First-principles data

formula, space group, theory, volume [Å³ per atom]
monoclinic Zr2ZnGe2, #12, r2SCAN, 17.8